Calculated properties

r2SCAN+rVV10 predicts that AgGaSnS4 (110) (I-4) has a surface energy σ of 0.69 J m⁻².
r²SCAN gives Ag2CdSiSe2S2 (230) (Pc) (remark: perhaps lowered by a distortion) a surface energy σ of 0.28 J m⁻².